HfNbCSi in R3m / r²SCAN / volume: 15 Å3/atom
monoclinic Li7Mg5Ni4Ag2 in Cm, biaxially strained by +0.5% in the (001) plane / GGA-PBEsol / volume: 15 Å3/atom
Pb3CdTe4 in R-3m / GGA-PBEsol / volume: 32 Å3/atom
monoclinic ordered ZrSe0.5S0.5 in C2/c / GFN1-xTB (tight binding) / volume: 21 Å3/atom
trigonal PbCdS2 in P3m1, external pressure of 2 GPa / GGA-PBEsol / volume: 28 Å3/atom
monoclinic BaCu2InSe3S in Cm, -3% uniaxial strain parallel to [010] / r²SCAN / volume: 25 Å3/atom
RuCo2CuNiAl5 in Amm2 / MACE-MPA-0 (machine-learned potential) / volume: 12 Å3/atom
orthorhombic MgIrSn2 in Cmcm, +3% uniaxial strain parallel to [001] / PET-OMat-S (machine-learned potential) / volume: 21 Å3/atom
Ca2AuP in R3m / N12 / volume: 26 Å3/atom
cubic WTlCl6 in F-43m / vdW-DF3-opt1 / volume: 27 Å3/atom
tetragonal Ru3Ag2Cu2 in I4mm / GGA-PBEsol / volume: 14 Å3/atom
orthorhombic AlB3N4 in Amm2 / MACE-MPA-0 (machine-learned potential) / volume: 7 Å3/atom
orthorhombic ZrRhGa in Pnma / r²SCAN / volume: 17 Å3/atom
orthorhombic AuInS2 in Pna2_1 / GGA-PBEsol / volume: 24 Å3/atom
MgHgS2 in P3m1 / r²SCAN / volume: 24 Å3/atom
monoclinic BaRuN3 in C2/m / r²SCAN / volume: 20 Å3/atom